crystal; space group; functional; ΔH_f [eV atom⁻¹]
C₆H₄ClN₃O₄; P2₁, monoclinic; r2SCAN+rVV10; -0.16
AlBiAg₂Se₄; Pmn2₁, orthorhombic; r2SCAN+rVV10; -0.44
SrBi3; Immm; r2SCAN+rVV10; -0.47
PuNiMgO₆; C2/c, monoclinic; r2SCAN+U; -2.10
ThCuRbTe₃; Cmcm, orthorhombic; r2SCAN+rVV10; -1.16
LiP₄N₇; C2/c, monoclinic; r2SCAN; -0.61
AuY₃N; Cmcm, orthorhombic; r2SCAN; -1.15
LaLiFr₂Br₆; Fm3̄m, cubic; r2SCAN+rVV10; -2.09
Zn₄LaCa; Immm, orthorhombic; r2SCAN; -0.34
Sc₄O₄S₃; Amm2, orthorhombic; r2SCAN; -2.98
NpAgO₄; P2₁/c, monoclinic; r2SCAN; -2.01
GaZn₃Au₄Ba₂; P4̄m2, tetragonal; r2SCAN; -0.56
BiSn₂In₅; Pbam, orthorhombic; r2SCAN; 0.06
AlBa₂SbAs; P2₁/m, monoclinic; r2SCAN+rVV10; -1.02
ZnPt₃Ca₂Si₄; P4̄m2, tetragonal; r2SCAN; -0.87
Li2AgPuCl8; P-1; r2SCAN+U; -1.63
IrLiKCl₆; P3̄1c, trigonal; r2SCAN+rVV10; -1.35
C₁₀H₁₂AgF₄N₂NbO₃; Cmme, orthorhombic; r2SCAN+rVV10; -0.76
C9H7FeO4; P-1; r2SCAN+rVV10; -0.35
PtPd₂Ba₆; Pnnm, orthorhombic; r2SCAN; -0.54
FeNaCl₁₄; P1, triclinic; r2SCAN+rVV10; -0.59
Sc₂As; Pnma, orthorhombic; r2SCAN; -1.07
In₆AgSr; P4/mmm, tetragonal; r2SCAN; -0.28
SnIn₂CuBa; I4mm, tetragonal; r2SCAN; -0.46
CuRu₅Si₄; P4/mmm, tetragonal; r2SCAN; -0.48
Sn₃Rh₄Sr₂; Cmce, orthorhombic; r2SCAN; -0.60
ThSrF₆; Fm3̄m, cubic; r2SCAN; -4.25
C₁₄H₁₄O₂S; Pc, monoclinic; r2SCAN+rVV10; -0.14
GaEuN; P4/nmm, tetragonal; r2SCAN; -0.93
PaSc₃Li₄S₈; R3̄m, rhombohedral; r2SCAN; -1.92
ZnNi₃Nb₂; Fmmm, orthorhombic; r2SCAN; -0.19
Mo₁₁Nb₄B₂₀; Immm, orthorhombic; r2SCAN; -0.58